B3LYP run on Cd2Hg2SSe3 [R3m, no. 160] finished: calculated largest spacing between adjacent energy levels near the Fermi level = 0.733 eV, calculated E_LUMO − E_HOMO = 0.733 eV
DFT-HSE06 run on Pb4SSeTe2 [P2/m, no. 10] finished: calculated largest spacing between adjacent energy levels near the Fermi level = 1.007 eV, calculated E_LUMO − E_HOMO = 1.007 eV
DFT-HSE06 run on In3Al3P2As4 [P3m1, no. 156] finished: calculated largest spacing between adjacent energy levels near the Fermi level = 1.335 eV, calculated E_LUMO − E_HOMO = 1.335 eV
r²SCAN+rVV10 run on La4MnOS6 [P63mc, no. 186], N atom occupying an O lattice site, 1 in 4 (remark: not the ground state) finished: calculated largest spacing between adjacent energy levels near the Fermi level = 1.712 eV, calculated E_LUMO − E_HOMO = 0.000 eV